DFT results

Compound  Space group  Case  Functional  Remark  Result
B20 cobalt monosilicide  -  Ga_Co  DFT (PBEsol)  not checked against measurements  V_rel 7.3 Å^3; biaxial strain coefficient of the formation energy, (001) plane, tensile strain positive -133 meV/%; dE_f/dε (uniaxial stress ∥ [100], tensile ε > 0) -48 meV/%
diamond cubic elemental silicon  Fd-3m  Ir_i, ground-state structure at each charge state q  DFT (r2SCAN)  -  relaxation volume in charge state 0 11.8 Å^3; minimum dE_f/dε over defect orientations for biaxial tensile strain in the (001) plane, charge state 0 -104 meV/%; upper bound over defect orientations of the formation energy change per unit tensile biaxial strain in the (001) plane, defect charge 0 -63 meV/%; rate of change of the formation energy with uniaxial-stress tensile strain along [110], q = 0, lowest value over orientations -64 meV/%; dE_f/dε for uniaxial stress ∥ [110] (ε > 0 in tension, q = 0, max. over orientations) -12 meV/%
diamond (carbon)  -  Cl_i, in the most stable geometry along its diffusion pathway  DFT (PBEsol)  the same calculation in r2SCAN missed its lab check  Ω_rel for q = -1 with EF at the valence-band maximum 18.1 Å^3; relaxation volume ΔV_rel of the -1 charge state, Fermi energy at the conduction band edge 17.3 Å^3
face-centered cubic iridium  -  Va_Ir-Ga_Ir complex, in the most stable geometry along its diffusion pathway  RPBE  the same calculation in PBEsol missed its lab check  V_rel -4.8 Å^3
ordered Hf0.5Zr0.5O2  Pc  Va_O, ordered alloy, ground-state structure in each charge state  DD-r2SCAN  not checked against measurements  Ω_rel for q = +2 with EF at the valence-band maximum 1.0 Å^3; relaxation volume ΔV_rel of the +2 charge state, Fermi energy at the conduction band edge 5.3 Å^3; ∂E^f/∂ε_biax, (001) plane, tensile ε > 0, q = +2, EF = VBM 24 meV/%; strain sensitivity of the charged-state formation energy at the VBM, q = +2, uniaxial tensile stress along [100], signed per unit tensile strain -12 meV/%
InGaZnO4  P2/m  Ga on Zn's site next to Li on Zn's site, with its cations ordered, in its lowest form at each charge  hybrid DFT (HSE06)  not checked against measurements  relaxation volume in charge state 0 -4.8 Å^3; formation energy sensitivity to equibiaxial tensile strain in the (001) plane for the defect with charge 0, ∂E_form/∂ε 31 meV/%; ∂E_form/∂ε for [100] uniaxial loading with free lateral relaxation, tensile strain positive, charge 0 12 meV/%
zinc-blende Si0.5Ge0.5  -  Ir_Si, ordered alloy, ground-state structure in each charge state  hybrid DFT (HSE06)  not checked against measurements  relaxation volume in charge state 0 -0.4 Å^3; minimum dE_f/dε over defect orientations for biaxial tensile strain in the (001) plane, charge state 0 -36 meV/%; upper bound over defect orientations of the formation energy change per unit tensile biaxial strain in the (001) plane, defect charge 0 22 meV/%; rate of change of the formation energy with uniaxial-stress tensile strain along [110], q = 0, lowest value over orientations -59 meV/%; dE_f/dε for uniaxial stress ∥ [110] (ε > 0 in tension, q = 0, max. over orientations) 25 meV/%
aluminium (Al)  Fm-3m  Nb on Al's site at the coherent twin boundary on (111)  r2SCAN (VASP)  -  relaxation volume Ω_rel in the bulk-like region distant from the fault 2.5 Å^3
nickel monoaluminide (NiAl)  Pm-3m  hydrogen interstitial migration, at the highest-energy saddle point for 3D diffusion, H coordinated by 1 Ni and 2 Al  DFT (r2SCAN)  rough, from a coarse k-mesh  V_rel 3.9 Å^3
rock-salt TaC  Fm-3m  Ti on Ta's site  RPBE  not checked against measurements  V_rel -1.7 Å^3; biaxial strain coefficient of the formation energy, (001) plane, tensile strain positive 55 meV/%; dE_f/dε (uniaxial stress ∥ [100], tensile ε > 0) 24 meV/%
β-trisilicon tetranitride  -  C_N, ground-state structure at each charge state q  DFT (r2SCAN)  not checked against measurements  Ω_rel for q = -1 with EF at the valence-band maximum 3.7 Å^3; relaxation volume ΔV_rel of the -1 charge state, Fermi energy at the conduction band edge 1.4 Å^3; ∂E^f/∂ε_biax, (001) plane, tensile ε > 0, q = -1, EF = VBM -63 meV/%; strain sensitivity of the defect formation energy under [100] uniaxial tensile stress, signed minimum over orientations (q = -1, Fermi level at VBM) -48 meV/%; maximum strain derivative of the defect formation energy over orientations, uniaxial tension along [100], charge state -1, Fermi level at the VBM 40 meV/%
4H-carborundum  -  Mg_Si, ground-state structure at each charge state q  hybrid DFT (HSE06)  not checked against measurements  Ω_rel for q = -2 with EF at the valence-band maximum 8.1 Å^3; relaxation volume ΔV_rel of the -2 charge state, Fermi energy at the conduction band edge 7.3 Å^3; ∂E^f/∂ε_biax, (001) plane, tensile ε > 0, q = -2, EF = VBM -163 meV/%; strain sensitivity of the charged-state formation energy at the VBM, q = -2, uniaxial tensile stress along [100], signed per unit tensile strain -64 meV/%
alpha-quartz silicon(IV) oxide  P3_221  Ge_i, in the most stable geometry along its diffusion pathway  DFT (PBEsol)  not checked against measurements  Ω_rel for q = +2 with EF at the valence-band maximum 12.7 Å^3; relaxation volume ΔV_rel of the +2 charge state, Fermi energy at the conduction band edge 37.7 Å^3
monoclinic hafnium(IV) oxide  P2_1/c  N_i, ground-state structure at each charge state q  hybrid DFT (HSE06)  not checked against measurements  Ω_rel for q = +3 with EF at the valence-band maximum 8.3 Å^3; relaxation volume ΔV_rel of the +3 charge state, Fermi energy at the conduction band edge 8.5 Å^3; ∂E^f/∂ε_biax, (001) plane, tensile ε > 0, q = +3, EF = VBM -111 meV/%; strain sensitivity of the charged-state formation energy at the VBM, q = +3, uniaxial tensile stress along [100], signed per unit tensile strain 29 meV/%
fluorite-type CoSi2  Fm-3m  In on Si's site  DFT (r2SCAN)  not checked against measurements  V_rel 10.6 Å^3; biaxial strain coefficient of the formation energy, (001) plane, tensile strain positive -104 meV/%; dE_f/dε (uniaxial stress ∥ [100], tensile ε > 0) -33 meV/%
periclase (magnesium monoxide)  -  N_O-F_O complex, ground-state structure at each charge state q  hybrid DFT (HSE06)  the pair may not be bound; not checked against measurements  Ω_rel for q = +2 with EF at the valence-band maximum 7.8 Å^3; relaxation volume ΔV_rel of the +2 charge state, Fermi energy at the conduction band edge 28.5 Å^3
monoclinic zirconium(IV) oxide  -  Ir_Zr, ground-state structure at each charge state q  hybrid DFT (HSE06)  not checked against measurements  relaxation volume in charge state 0 -1.9 Å^3
alpha-aluminum(III) oxide  R-3c  Ir_Al, ground-state structure at each charge state q  DFT (r2SCAN)  not checked against measurements  Ω_rel for q = +1 with EF at the valence-band maximum 7.0 Å^3; relaxation volume ΔV_rel of the +1 charge state, Fermi energy at the conduction band edge 15.0 Å^3
wurtzite aluminium nitride  P6_3mc  As_N, ground-state structure at each charge state q  DFT (r2SCAN)  the spin is unsure; not checked against measurements  Ω_rel for q = +2 with EF at the valence-band maximum 16.4 Å^3; relaxation volume ΔV_rel of the +2 charge state, Fermi energy at the conduction band edge 29.9 Å^3; ∂E^f/∂ε_biax, (001) plane, tensile ε > 0, q = +2, EF = VBM -199 meV/%; strain sensitivity of the defect formation energy under [100] uniaxial tensile stress, signed minimum over orientations (q = +2, Fermi level at VBM) -94 meV/%; maximum strain derivative of the defect formation energy over orientations, uniaxial tension along [100], charge state +2, Fermi level at the VBM -24 meV/%
alpha-gallium mononitride  -  O_N-Ge_Ga complex, ground-state structure at each charge state q  hybrid DFT (HSE06)  not checked against measurements  relaxation volume in charge state 0 4.5 Å^3; formation energy sensitivity to equibiaxial tensile strain in the (001) plane for the defect with charge 0, ∂E_form/∂ε -124 meV/%; rate of change of the formation energy with uniaxial-stress tensile strain along [100], q = 0, lowest value over orientations -72 meV/%; dE_f/dε for uniaxial stress ∥ [100] (ε > 0 in tension, q = 0, max. over orientations) 18 meV/%
titanium trialuminide (TiAl3)  I4/mmm  H_i, most favorable position, H surrounded by 1 Ti and 4 Al atoms  DFT (r2SCAN)  rough, from a coarse k-mesh  V_rel 0.8 Å^3
lithium aluminide (LiAl)  Fd-3m  Al_i, Al interstitial sharing a Li site with the Li atom, Al-Li axis ≈ ⟨10-1⟩  DFT (r2SCAN)  -  relaxation volume V_rel calculated with a supercell of 108 lattice sites 29.7 Å^3
pentatungsten trisilicide (W5Si3)  I4/mcm  Cl_Si, the 8h Si site  DFT (r2SCAN)  -  relaxation volume V_rel calculated with a supercell of 192 lattice sites 5.4 Å^3; separation between the defect atom and its nearest W neighbour 2.36 angstrom; Δr(Cl), displacement of the defect atom from the site centre 0.62 angstrom; Q_Bader(Cl), defect atom -0.83 e
Ni5Al3  Cmmm  Ni_Al, the Al 4j position (a < b)  DFT (r2SCAN)  -  relaxation volume V_rel calculated with a supercell of 192 lattice sites -2.9 Å^3; separation between the defect atom and its nearest Ni neighbour 2.47 angstrom; Δr(Ni), displacement of the defect atom from the site centre 0.13 angstrom; Q_Bader(Ni), defect atom -0.21 e